At the MACE-MPA-0 (machine-learned potential) level, a neutral O vacancy in Hg2OCl (C2/c) (32-atom cell, from the pure elements) shows an E_form of 1.5 eV.
At the HSE06 level, a neutral Y-on-Sc antisite in YScAlInN4 (P2/m) (32-atom cell, from the pure elements) (remark: doubtful: it includes the strain energy of another functional's geometry) shows an E_form of 0.8 eV.
At the LDA level, a neutral Si-site vacancy (6-fold site) in Ni2Si3 (nickel silicide) (No. 194) (in the silicon-rich limit, using a cell of 40 atoms) (remark: doubtful: it includes the strain energy of another functional's geometry) shows an E_form of 2.8 eV.
At the PBEsol level, a neutral Si vacancy (5-fold site) in YIr2Si2 (P4/nmm) (30-atom cell, from the pure elements) shows an E_form of 4.1 eV.
According to SG4, a neutral Ar interstitial in Sr2CaCu2 (P4/mbm) (30-atom cell, from the pure elements) (remark: doubtful: it includes the strain energy of another functional's geometry) has an E_form of 2.6 eV.
At the LDA level, a neutral Au vacancy in Au3In (Pm-3m) (32-atom cell, Au-rich) (remark: doubtful: it includes the strain energy of another functional's geometry) shows an E_form of 0.8 eV.
According to SevenNet-l3i5+D3(BJ) (machine-learned potential), a neutral Sn-site vacancy (next to 2 S and 4 Se) in Sn3PtS4Se4 (No. 6) (24-atom supercell, referenced to the pure elements) has an E_form of 3.5 eV.
At the MS0 level, a neutral Ge-on-Co antisite (site 3 of 5) in FeCo14Ge (P4/mmm) (32-atom cell, from the pure elements) (remark: doubtful: it includes the strain energy of another functional's geometry) shows an E_form of -0.2 eV.
At the SevenNet-l3i5 (machine-learned potential) level, a neutral Al-site vacancy (next to 2 As and 2 P) in ordered Ga0.75Al0.25P0.75As0.25 (No. 25) (32-atom supercell, referenced to the pure elements) shows an E_form of 3.3 eV.
At the optB88-vdW level, a neutral Ir-site vacancy in Ir-In compound IrIn3 (No. 63) (in the indium-rich limit, using a cell of 24 atoms) (remark: doubtful: it includes the strain energy of another functional's geometry) shows an E_form of 0.5 eV.
According to HSE06, a neutral Te-on-Bi antisite (6-fold site) in Bi2Te2S (P-1) (30-atom cell, from the pure elements) (remark: doubtful: it includes the strain energy of another functional's geometry) has an E_form of 1.0 eV.
At the PBEsol level, a neutral Mg-site vacancy in Mg-Ti-Pt compound MgTiPt6 (No. 123) (32-atom supercell, referenced to the pure elements) shows an E_form of 3.4 eV.
According to TM, a neutral N-site vacancy (site 3 of 5) in ordered Hf0.6Zr0.4N (No. 8) (30-atom supercell, referenced to the pure elements) (remark: doubtful: it includes the strain energy of another functional's geometry) has an E_form of 3.6 eV.
At the PET-OMat-S+D3(BJ) (machine-learned potential) level, a neutral Cl-site vacancy (2-fold site) in KGeCl3 (No. 2) (30-atom supercell, referenced to the pure elements) shows an E_form of 3.2 eV.
At the HSE06 level, a neutral O-site vacancy in HfGeO4 (No. 125) (48-atom supercell, referenced to the pure elements) (remark: doubtful: it includes the strain energy of another functional's geometry) shows an E_form of 4.3 eV.
At the r2SCAN level, a neutral Mg-site vacancy (site 4 of 7) in Mg-Y-Sn compound Mg14YSn (No. 38) (32-atom supercell, referenced to the pure elements) shows an E_form of 1.0 eV.
At the PBEsol level, a neutral F-site vacancy (site 1 of 2) in K5F4Cl (No. 166) (40-atom supercell, referenced to the pure elements) shows an E_form of 6.1 eV.
According to HSE06, a neutral Pd antisite on the Sc site in Sc-Pd-Ni compound ScPd2Ni (No. 123) (32-atom supercell, referenced to the pure elements) (remark: doubtful: it includes the strain energy of another functional's geometry) has an E_form of 0.4 eV.
According to r2SCAN+rVV10, a neutral Cl antisite on the Br site in RbTlClBr (No. 123) (32-atom supercell, referenced to the pure elements) has an E_form of -0.3 eV.
At the r2SCAN level, a neutral C vacancy (site 4 of 5) in TaMo2Si2C5 (P3m1) (40-atom cell, from the pure elements) shows an E_form of 1.8 eV.
According to r2SCAN, a neutral P vacancy (site 5 of 5) in InGa6P5As2 (R3m) (42-atom cell, from the pure elements) has an E_form of 4.0 eV.
According to HSE06, a neutral P vacancy (next to 2 Ga and 2 In) in InGa2P2Sb (Cm) (36-atom cell, from the pure elements) (remark: doubtful: it includes the strain energy of another functional's geometry) has an E_form of 3.2 eV.
At the PET-MAD-S 1.6 (machine-learned potential) level, a neutral In vacancy (4-fold site) in RbIn4 (I4/mmm) (25-atom cell, In-rich) shows an E_form of 0.9 eV.
According to HSE06, a neutral H-site vacancy (site 1 of 2) in HfSeH2 (No. 160) (32-atom supercell, referenced to the pure elements) (remark: doubtful: it includes the strain energy of another functional's geometry) has an E_form of 0.8 eV.